Calculated properties

Formula  Space group  Case  Method  Ionization energy [eV]
LiPbRhZr  F-43m  (1 1 0) surface plane, 13.7 Å film  hybrid DFT (HSE06)  3.27
AlAuS2  P2/c  (1 1 0) surface plane, 15.7 Å film  DFT (LDA)  6.19
NaSnBr3  -  sheet  vdW-DF3-opt1  6.55
BaO2Zn  Pnma  (1 0 0) surface plane, 11.9 Å film  hybrid DFT (HSE06)  3.75
HfO8W2  P-3m1  nanosheet, 3 layers  HSE06+D3  10.20
HgZnSeTe  Pmn21  (100) surface, 8.5 Å film  DFT (r2SCAN)  5.48
Cu2O3Zn  Pmmn  (1 0 0) surface plane, 3.9 Å film  WC  5.63
CeCl6Cs2  Fm-3m  (1 1 1) surface plane, 12.2 Å film  DFT (r2SCAN)  7.35